First-principles data

We ran TM on RbBrF in I4/mmm (on the lattice of RbClF) and found that its hole mass (harmonic mean over directions) is 1.980 m_e.

When VCu3 in P63/mmc is calculated with SevenNet-0 (machine-learned potential), the bulk modulus is 154 GPa.